Simulation summary

Al(hfac)(CH3) adsorbed on Al/Cu-terminated θ-CuAl2(101) (hfac: hexafluoroacetylacetonate) was studied in rev-vdW-DF2, where its d_min(Al–Cu), adsorbate Al to surface Cu equals 2.41 Å, its minimum Al(ads)-Al(surf) bond distance equals 2.97 Å, its d_min(O–Al), adsorbate O to surface Al equals 1.96 Å, its d_min(C–Al), adsorbate C to surface Al equals 2.15 Å, its d(Al–C) in the adsorbate equals 1.95 Å and its longest Al-O bond length in the adsorbate equals 1.89 Å.